Simulation summary

## ordered GeSe$_{0.25}$S$_{0.75}$ [P$\bar{1}$], Pt$_{\mathrm{i}}$, an ordered alloy, with the pure elements as reservoirs
rev-vdW-DF2 with HSE06 band edges results
remark: a lower state may be missing; not checked against measurements
defect formation energy at mid-gap: 0.42 eV
stable charge state q at midgap E$_F$: 0.00 e

## rhombohedral Bi$_2$Te$_3$ [R$\bar{3}$m], Fe$_{\mathrm{Bi}}$, with the pure elements as reservoirs
HSE06 results
remark: a hybrid suits this metal reservoir poorly; not checked against measurements
defect formation energy at mid-gap: -0.01 eV
stable charge state q at midgap E$_F$: -1 e
formation energy at the VBM for charge state -1: 0.42 eV

## bixbyite Sc$_2$O$_3$, K$_{\mathrm{Sc}}$, on the 8a site with 6 O neighbours at a mean 2.12 Å, with the pure elements as reservoirs
rev-vdW-DF2 with HSE06 band edges results
remark: not converged with the cell's size; not checked against measurements
defect formation energy at mid-gap: 6.72 eV
stable charge state q at midgap E$_F$: -2 e

## Ge4Se3S [P-1], Li on Ge's site, an ordered alloy, on the 2i site with 1 S + 2 Se neighbours at a mean 2.53 Å, with the pure elements as reservoirs
r2SCAN+rVV10 with HSE06 band edges results
remark: not checked against measurements
defect formation energy at mid-gap: -1.85 eV
stable charge state q at midgap E$_F$: -1 e

## ferroelectric LiNbO3 [R3c], interstitial Cu, with the pure elements as reservoirs
HSE06 results
remark: a lower state may be missing; the guest may have taken a host atom's site; not checked against measurements
defect formation energy at mid-gap: 0.46 eV

## wurtzite BeO [P63mc], Na on Be's site, with the pure elements as reservoirs
rev-vdW-DF2 with HSE06 band edges results
remark: not converged with the cell's size; not checked against measurements
defect formation energy at mid-gap: 4.05 eV
stable charge state q at midgap E$_F$: -1 e

## ZrSiO$_4$ [I4$_1$/amd], Fe$_{\mathrm{Si}}$, with the pure elements as reservoirs
r2SCAN with HSE06 band edges results
remark: not checked against measurements
defect formation energy at mid-gap: 5.36 eV
stable charge state q at midgap E$_F$: -1 e

## MgZnO2 [Pmc21], interstitial B, an ordered alloy, with the pure elements as reservoirs
HSE06 results
remark: a lower state may be missing; not checked against measurements
defect formation energy at mid-gap: -0.23 eV
stable charge state q at midgap E$_F$: 3 e
formation energy at the VBM for charge state +3: -6.03 eV
formation energy at the VBM for charge state +1: -0.44 eV

## ordered Ga$_{0.875}$Al$_{0.125}$As [F$\bar{4}$3m], Cr$_{\mathrm{Ga}}$, an ordered alloy, on the 4a site with 4 As neighbours at a mean 2.46 Å, with the pure elements as reservoirs
rev-vdW-DF2 with HSE06 band edges results
remark: not checked against measurements
defect formation energy at mid-gap: 1.77 eV
stable charge state q at midgap E$_F$: 0.00 e

## orthorhombic Sb$_2$Se$_3$ [Pnma], Mg$_{\mathrm{i}}$, with the pure elements as reservoirs
r2SCAN+rVV10 with HSE06 band edges results
remark: a lower state may be missing; not checked against measurements
defect formation energy at mid-gap: -1.51 eV
stable charge state q at midgap E$_F$: 2 e

## zinc blende AlP, Ir$_{\mathrm{Al}}$, with the pure elements as reservoirs
r2SCAN with HSE06 band edges results
remark: not checked against measurements
defect formation energy at mid-gap: 2.77 eV
stable charge state q at midgap E$_F$: 0.00 e

## Al7BN8 [Cm], Au on B's site, an ordered alloy, with the pure elements as reservoirs
r2SCAN with HSE06 band edges results
remark: not converged with the cell's size; not checked against measurements
defect formation energy at mid-gap: 4.33 eV
stable charge state q at midgap E$_F$: -2 e

## GeAsSe [Pnna], Cl$_{\mathrm{i}}$, with the pure elements as reservoirs
rev-vdW-DF2 with HSE06 band edges results
remark: a lower state may be missing; not converged with the cell's size; not checked against measurements
defect formation energy at mid-gap: 0.16 eV
stable charge state q at midgap E$_F$: 0.00 e

## ordered In$_{0.25}$Al$_{0.75}$P [P$\bar{4}$3m], H$_{\mathrm{P}}$, an ordered alloy, with the pure elements as reservoirs
HSE06 results
remark: not checked against measurements
defect formation energy at mid-gap: 3.40 eV
stable charge state q at midgap E$_F$: 0.00 e
formation energy at the VBM for charge state +2: 1.44 eV
formation energy at the VBM for charge state 0: 3.40 eV
formation energy at the VBM for charge state -1: 5.51 eV
formation energy at the VBM for charge state -2: 7.81 eV

## cubic CdTe, Sr$_{\mathrm{Cd}}$, with the pure elements as reservoirs
rev-vdW-DF2 with HSE06 band edges results
remark: not checked against measurements
defect formation energy at mid-gap: -1.53 eV
stable charge state q at midgap E$_F$: 0.00 e

## GaAl3P4 [P-43m], Ni on Al's site, an ordered alloy, with the pure elements as reservoirs
HSE06 results
remark: a hybrid suits this metal reservoir poorly; not checked against measurements
defect formation energy at mid-gap: 1.84 eV
stable charge state q at midgap E$_F$: -1 e
formation energy at the VBM for charge state 0: 2.40 eV
formation energy at the VBM for charge state -1: 3.00 eV
formation energy at the VBM for charge state -2: 5.12 eV

## ordered Ga$_{0.5}$Al$_{0.5}$Sb [P$\bar{4}$m2], Na$_{\mathrm{Al}}$, an ordered alloy, with the pure elements as reservoirs
rev-vdW-DF2 with HSE06 band edges results
remark: not checked against measurements
defect formation energy at mid-gap: 1.83 eV
stable charge state q at midgap E$_F$: -2 e

## ordered In$_{0.25}$Al$_{0.75}$As [P$\bar{4}$3m], P$_{\mathrm{Al}}$, an ordered alloy, with the pure elements as reservoirs
HSE06 results
remark: not checked against measurements
defect formation energy at mid-gap: 3.22 eV
stable charge state q at midgap E$_F$: 1 e
formation energy at the VBM for charge state +2: 1.32 eV
formation energy at the VBM for charge state +1: 2.14 eV
formation energy at the VBM for charge state 0: 3.30 eV
formation energy at the VBM for charge state -1: 4.99 eV

## BiSbTe3 [P2/m], Be on Sb's site, an ordered alloy, with the pure elements as reservoirs
rev-vdW-DF2 with HSE06 band edges results
remark: an unsure finite-size correction; not checked against measurements
defect formation energy at mid-gap: 0.33 eV
stable charge state q at midgap E$_F$: -1 e

## ordered Mg$_{0.25}$Zn$_{0.75}$Se [P$\bar{4}$3m], Pt$_{\mathrm{i}}$, an ordered alloy, with the pure elements as reservoirs
rev-vdW-DF2 with HSE06 band edges results
remark: a lower state may be missing; not checked against measurements
defect formation energy at mid-gap: 2.08 eV
stable charge state q at midgap E$_F$: 0.00 e

## stibnite Sb$_2$S$_3$, Ca$_{\mathrm{Sb}}$, on the 4c site with 6 S neighbours at a mean 2.84 Å, with the pure elements as reservoirs
r2SCAN+rVV10 with HSE06 band edges results
remark: a lower state may be missing; not checked against measurements
defect formation energy at mid-gap: -4.06 eV
stable charge state q at midgap E$_F$: -1 e

## ordered AlSb$_{0.125}$As$_{0.875}$ [F$\bar{4}$3m], Ti$_{\mathrm{i}}$, an ordered alloy, with the pure elements as reservoirs
rev-vdW-DF2 with HSE06 band edges results
remark: a lower state may be missing; not checked against measurements
defect formation energy at mid-gap: 1.40 eV
stable charge state q at midgap E$_F$: 1 e

## Ta$_3$N$_5$ [Cmcm], Ba$_{\mathrm{Ta}}$, on the 4c site with 6 N neighbours at a mean 2.08 Å, with the pure elements as reservoirs
r2SCAN with HSE06 band edges results
remark: not converged with the cell's size; not checked against measurements
defect formation energy at mid-gap: 6.41 eV
stable charge state q at midgap E$_F$: 1 e

## Al4Sb3As [P-43m], Cr on Al's site, an ordered alloy, with the pure elements as reservoirs
rev-vdW-DF2 with HSE06 band edges results
remark: not checked against measurements
defect formation energy at mid-gap: 1.96 eV
stable charge state q at midgap E$_F$: 0.00 e